DFT results

Compound  Space group  Method  Remark  Result  measured
Nd3GaO6  Cmc2_1  HSE  4f levels left out  computed lowest direct bandgap 5.45 eV  -
Rb3Ag3P2  R-3m  HSE  -  computed lowest direct bandgap 2.10 eV; mass per unit volume 4.51 g/cm3; decomposition energy ΔE_d (compound minus competing phases) -65 meV atom⁻¹  -
Li2Zn2W3O12  P1  HSE  -  computed lowest direct bandgap 5.27 eV  -
Cs2KCuO2  P42/mnm  HSE  -  computed lowest direct bandgap 2.58 eV  -
TlBi3O4Cl2  P4/mmm  HSE  -  computed lowest direct bandgap 1.14 eV  -
LiTaSiO5  C2/c  HSE  -  computed lowest direct bandgap 5.45 eV  -
Mg2HgF6  P-31m  HSE  -  computed lowest direct bandgap 5.75 eV; mass per unit volume 5.21 g/cm3; decomposition energy ΔE_d (compound minus competing phases) 16 meV atom⁻¹  -
CoWN2  P6_3/mmc  HSE  -  computed lowest direct bandgap 0.70 eV  -
LiMnSbO4  Imma  r2SCAN+U  -  computed lowest direct bandgap 1.58 eV  -
NaNbO2  P-6m2  r²SCAN  -  computed lowest direct bandgap 1.84 eV  -
KAuSn2  I-42m  HSE  -  computed lowest direct bandgap 0.76 eV  -
cubic SrTcO3  -  r²SCAN  -  computed lowest direct bandgap 1.61 eV  -
Na4BaO3  Imm2  HSE  -  computed lowest direct bandgap 3.27 eV; mass per unit volume 3.23 g/cm3; decomposition energy ΔE_d (compound minus competing phases) 76 meV atom⁻¹  -
Lu10O11(SeO3)4  C2/c  HSE  -  computed lowest direct bandgap 5.64 eV; mass per unit volume 7.68 g/cm3; decomposition energy ΔE_d (compound minus competing phases) 32 meV atom⁻¹  -
MgS2O7  Imm2  HSE  -  computed lowest direct bandgap 7.51 eV; mass per unit volume 2.04 g/cm3  -
CsNO3  Pmmn  HSE  -  computed lowest direct bandgap 5.23 eV  -
BaSO4  I4_1/amd  r²SCAN  -  computed lowest direct bandgap 6.63 eV  -
PH3S  P-1  r2SCAN+D4  -  computed lowest direct bandgap 3.21 eV  -
monoclinic Ag2CO3  -  HSE  -  computed lowest direct bandgap 2.65 eV  -
Na2FeO3  P-1  r2SCAN+U  -  computed lowest direct bandgap 1.32 eV  -
LaYCl6  P-3  HSE  -  computed lowest direct bandgap 5.54 eV  -
Ba2Lu2O5  Ima2  HSE  -  computed lowest direct bandgap 3.88 eV; mass per unit volume 7.28 g/cm3; decomposition energy ΔE_d (compound minus competing phases) 29 meV atom⁻¹  -
Mg3P2  Pn-3m  r2SCANh  -  computed lowest direct bandgap 2.00 eV; mass per unit volume 2.09 g/cm3; decomposition energy ΔE_d (compound minus competing phases) 200 meV atom⁻¹  Mg3P2 (Ia-3): band gap = 1.6 eV (approximate value), density = 2.055 g/cm³
KAlS2  P2_12_12_1  HSE  -  computed lowest direct bandgap 4.53 eV  -
Be4ZrN4  P2/m  r²SCAN  -  computed lowest direct bandgap 1.13 eV  -
PbLuAuSe3  Cmcm  HSE  -  computed lowest direct bandgap 1.64 eV  -
NaYSe2  R-3m  HSE  -  computed lowest direct bandgap 3.75 eV  -
LiFe2OF5  C2  PBE+U  -  computed lowest direct bandgap 2.63 eV  -
CdIn2Te4  I-42m  HSE  -  computed lowest direct bandgap 1.35 eV  CdIn2Te4 (I-4): smallest direct gap = 1.25 eV (293 K, unpolarized, optical absorption)
Er2O2Se  P-3m1  HSE  4f levels left out  computed lowest direct bandgap 3.23 eV  -
NaCu3ZrS4  P-43m  HSE  -  computed lowest direct bandgap 3.17 eV  -
KNaTl2S4  P4/mcc  HSE  -  computed lowest direct bandgap 2.29 eV  -